Calculated properties

BP (F-43m) with Ge on 3.12% of the B sites (1.3×10²¹ cm⁻³), periodic array of neutral dopants, at the undoped r2SCAN lattice, no spin-orbit coupling | TASK on r2SCAN geometries (remark: the same calculation in HSE06 missed its lab check) | optical effective mass (undoped host with as many electrons in rigid bands): 0.387 m_e | unscreened plasma energy (undoped host with as many electrons in rigid bands): 2.19 eV
Cl-doped 2H-WSe2 (P63/mmc, 6.25% of Se sites substituted, 2.0×10²¹ cm⁻³), periodically doped bulk layered solid, neutral dopants, cell held at the pristine r2SCAN+rVV10 size and shape, no spin-orbit interaction | TASK on r2SCAN+rVV10 geometries (remark: the same calculation in HSE06 missed its lab check; the sampled k-points may miss some valleys) | optical effective mass (undoped host with as many electrons in jellium): 0.636 m_e | unscreened plasma energy (undoped host with as many electrons in jellium): 2.09 eV
F-43m AlSb containing 5.4×10²⁰ cm⁻³ of Zn_Al defects (3.12% of Al sites), periodic doping, neutral charge state, lattice vectors held at pristine r2SCAN+rVV10 values, SOC off | LAK on r2SCAN geometries (remark: the same calculation in HSE06 missed its lab check) | optical effective mass (undoped host with as many holes in rigid bands): 0.421 m_e | unscreened plasma energy (undoped host with as many holes in rigid bands): 1.32 eV
F-43m AlAs containing 6.8×10²⁰ cm⁻³ of Si_As defects (3.12% of As sites), periodically repeated neutral dopants, lattice constants fixed at the undoped r2SCAN values, no SOC | HSE06 on r2SCAN geometries (remark: this method missed its lab check) | optical effective mass (undoped host with as many holes in rigid bands): 0.531 m_e | unscreened plasma energy (undoped host with as many holes in rigid bands): 1.33 eV
α-Ga2O3 (R-3c) with Cl on 2.08% of the O sites (1.3×10²¹ cm⁻³), periodic array of neutral dopants, at the undoped r2SCAN lattice, no spin-orbit coupling | DFT (r2SCAN) (remark: the same calculation in HSE06 missed its lab check) | optical effective mass (undoped host with as many electrons in rigid bands): 0.438 m_e | unscreened plasma energy (undoped host with as many electrons in rigid bands): 2.02 eV
chlorine-doped α-Ga2O3, R-3c, with Cl substituting for 1.04% of the O atoms (6.5×10²⁰ /cm³), periodically repeated neutral dopants, lattice constants fixed at the undoped r2SCAN values, no SOC | DFT (r2SCAN) (remark: the same calculation in HSE06 missed its lab check) | optical effective mass (undoped host with as many electrons in rigid bands): 0.374 m_e | unscreened plasma energy (undoped host with as many electrons in rigid bands): 1.55 eV
Br-doped 2H-WSe2 (P63/mmc, 6.25% of Se sites substituted, 2.0×10²¹ cm⁻³), periodically doped bulk layered solid, neutral dopants, cell held at the pristine r2SCAN+rVV10 size and shape, no spin-orbit interaction | TASK on r2SCAN+rVV10 geometries (remark: the same calculation in HSE06 missed its lab check; the sampled k-points may miss some valleys) | optical effective mass (undoped host with as many electrons in jellium): 0.636 m_e | unscreened plasma energy (undoped host with as many electrons in jellium): 2.09 eV
crystalline BP (F-43m) containing 3.12 C_P impurities per hundred P sites (1.3×10²¹ cm⁻³), periodically repeated neutral dopants, lattice constants fixed at the undoped r2SCAN values, no SOC | HSE06 on r2SCAN geometries (remark: this method missed its lab check) | optical effective mass (undoped host with as many holes in rigid bands): 0.414 m_e | unscreened plasma energy (undoped host with as many holes in rigid bands): 2.11 eV
InAlP2:Cd (P-4m2, 12.5% of Al sites, [Cd] = 1.4×10²¹ cm⁻³), ordered-alloy model without spin-orbit coupling, periodic arrangement of neutral dopant atoms, undoped bulk r2SCAN cell dimensions | TASK on r2SCAN geometries (remark: the same calculation in HSE06 missed its lab check) | optical effective mass (undoped host with as many holes in rigid bands): 0.676 m_e | unscreened plasma energy (undoped host with as many holes in rigid bands): 1.67 eV
α-Ga2O3 (R-3c) with F on 1.04% of the O sites (6.5×10²⁰ cm⁻³), periodic array of neutral dopants, at the undoped r2SCAN lattice, no spin-orbit coupling | LAK on r2SCAN geometries (remark: the same calculation in HSE06 missed its lab check) | optical effective mass (undoped host with as many electrons in rigid bands): 0.377 m_e | unscreened plasma energy (undoped host with as many electrons in rigid bands): 1.54 eV
F-43m GaP containing 7.7×10²⁰ cm⁻³ of Te_P defects (3.12% of P sites), periodically repeated neutral dopants, lattice constants fixed at the undoped r2SCAN values, no SOC | DFT (r2SCAN) (remark: the same calculation in HSE06 missed its lab check; the sampled k-points may miss some valleys) | optical effective mass (undoped host with as many electrons in jellium): 0.419 m_e | unscreened plasma energy (undoped host with as many electrons in jellium): 1.59 eV
3C-SiC:S (F-43m, [S] = 1.5×10²¹ cm⁻³, 3.12% of C sites), periodically repeated neutral dopants, lattice constants fixed at the undoped r2SCAN values, no SOC | TASK on r2SCAN geometries (remark: the same calculation in HSE06 missed its lab check) | optical effective mass (undoped host with as many electrons in rigid bands): 0.385 m_e | unscreened plasma energy (undoped host with as many electrons in rigid bands): 3.29 eV
InAlP2 (P-4m2) with Zn on 3.12% of the Al sites (3.4×10²⁰ cm⁻³), ordered alloy, periodic array of neutral dopants, at the undoped r2SCAN lattice, no spin-orbit coupling | TASK on r2SCAN geometries (remark: the same calculation in HSE06 missed its lab check) | optical effective mass (undoped host with as many holes in jellium): 0.581 m_e | unscreened plasma energy (undoped host with as many holes in jellium): 0.898 eV
InAlP2:C (space group P-4m2) with C substituting 6.25% of P, [C_P] = 1.4×10²¹ cm⁻³, ordered-alloy model without spin-orbit coupling, periodic arrangement of neutral dopant atoms, undoped bulk r2SCAN cell dimensions | LAK on r2SCAN geometries (remark: the same calculation in HSE06 missed its lab check) | optical effective mass (undoped host with as many holes in rigid bands): 0.733 m_e | unscreened plasma energy (undoped host with as many holes in rigid bands): 1.60 eV
AlSb (F-43m) with Te on 6.25% of the Sb sites (1.1×10²¹ cm⁻³), periodic array of neutral dopants, at the undoped r2SCAN+rVV10 lattice, no spin-orbit coupling | DFT (r2SCAN) (remark: the same calculation in HSE06 missed its lab check) | optical effective mass (undoped host with as many electrons in rigid bands): 0.414 m_e | unscreened plasma energy (undoped host with as many electrons in rigid bands): 1.89 eV
BAs (F-43m) with Be on 1.56% of the B sites (5.7×10²⁰ cm⁻³), periodic array of neutral dopants, at the undoped r2SCAN lattice, no spin-orbit coupling | DFT (r2SCAN) (remark: the same calculation in HSE06 missed its lab check) | optical effective mass (undoped host with as many holes in rigid bands): 0.327 m_e | unscreened plasma energy (undoped host with as many holes in rigid bands): 1.55 eV
Cd-doped InAlP2 (P-4m2, 6.25% of Al sites substituted, 6.8×10²⁰ cm⁻³), ordered-alloy model without spin-orbit coupling, periodic arrangement of neutral dopant atoms, undoped bulk r2SCAN cell dimensions | HSE06 on r2SCAN geometries (remark: this method missed its lab check) | optical effective mass (undoped host with as many holes in rigid bands): 0.637 m_e | unscreened plasma energy (undoped host with as many holes in rigid bands): 1.21 eV
substitutionally Cl-doped HfS2 (P-3m1, 5.56% of S sites, 1.7×10²¹ cm⁻³), periodically doped bulk layered solid, neutral dopants, cell held at the pristine r2SCAN+rVV10 size and shape, no spin-orbit interaction | HSE06 on r2SCAN+rVV10 geometries (remark: this method missed its lab check) | optical effective mass (undoped host with as many electrons in rigid bands): 0.681 m_e | unscreened plasma energy (undoped host with as many electrons in rigid bands): 1.83 eV
BP (F-43m) with S on 3.12% of the P sites (1.3×10²¹ cm⁻³), periodic array of neutral dopants, at the undoped r2SCAN lattice, no spin-orbit coupling | TASK on r2SCAN geometries (remark: the same calculation in HSE06 missed its lab check) | optical effective mass (undoped host with as many electrons in rigid bands): 0.387 m_e | unscreened plasma energy (undoped host with as many electrons in rigid bands): 2.19 eV
c-SrTiO3:Cl (Pm-3m) with Cl_O on 2.08% of O sites, 1.0×10²¹ cm⁻³, periodically repeated neutral dopants, lattice constants fixed at the undoped r2SCAN values, no SOC | LAK on r2SCAN geometries (remark: the same calculation in HSE06 missed its lab check; forms that distort the whole host were lower) | optical effective mass (undoped host with as many electrons in rigid bands): 0.769 m_e | unscreened plasma energy (undoped host with as many electrons in rigid bands): 1.37 eV
crystalline AlP (F-43m) containing 6.25 Zn_Al impurities per hundred Al sites (1.5×10²¹ cm⁻³), periodically repeated neutral dopants, lattice constants fixed at the undoped r2SCAN values, no SOC | LAK on r2SCAN geometries (remark: the same calculation in HSE06 missed its lab check) | optical effective mass (undoped host with as many holes in rigid bands): 0.692 m_e | unscreened plasma energy (undoped host with as many holes in rigid bands): 1.74 eV